W$_{6}$PCl$_{17}$ (Imm2), neutral vacant Cl site (Va$_\text{Cl}$) (site 2 of 8), 24-atom cell by r2SCAN meta-GGA → net spin moment of the cell 3 μB, largest spin moment on one atom 0.566 μB
Hf$_{2}$ZrS$_{4}$Se$_{2}$, Nb incorporated on the Zr sublattice (Nb$_\text{Zr}$) in a sheet, 1 in 4 by r2SCAN+rVV10 → net spin moment of the cell 1 μB, largest spin moment on one atom 0.588 μB
rocksalt tin telluride, Mo incorporated on the Sn sublattice (Mo$_\text{Sn}$), 1 in 16 by r2SCAN+rVV10 → net spin moment of the cell 4 μB, largest spin moment on one atom 3.081 μB
3R-gallium selenide, vanadium incorporated on the Ga sublattice (site 2 of 2), 7.14% V by SCAN+rVV10 → net spin moment of the cell 2 μB, largest spin moment on one atom 2.003 μB